crystal & case & method & remark & result \\
\hline
H-terminated Si(001)-(2×1) & reaction GeCl2(g) + H* → GeHCl2* (insertion in a surface bond) at a surface Si atom, 2.36 nm² cell & rev-vdW-DF2//r²SCAN+rVV10 & not checked against measurements & adsorption energy before reaction (negative if bound) -0.57 eV; reaction energy (from the separated reactants to the product) -0.76 eV \\
a-SiO2 with a free-OH surface coverage of 1.4 groups/nm² & etch step (*O)2SiF2 + Cl2(g) → (*O)SiClF2 + *OCl (Cl2 breaking the Si-O back bond; once the site has reacted with 1 HF), at the Si that starts bonded to F at 1.58, F at 1.58, O at 1.59 and O at 1.60 Å, whose 1.59 Å bond breaks, 1.45 nm² cell & rev-vdW-DF2//r²SCAN+rVV10 & not checked against measurements; one patch of a glass that a learned potential made; one site of one small amorphous model; the surface is metastable, as it has a lower form & adsorption energy before reaction (negative if bound) -0.35 eV; reaction energy (from the separated reactants to the product) 1.18 eV; reaction energy (from the separated reactants to the product, at the best site found) 1.15 eV \\